Simulation summary

Na3Mn2TaSe6 (C2/m) was studied in HSE06, where its calculated E_g equals 1.12 eV.